DFT results

hexagonal Hf4SnPN2 (P-6m2, #187) was studied in r²SCAN, where its formation enthalpy equals -1.32 eV/atom.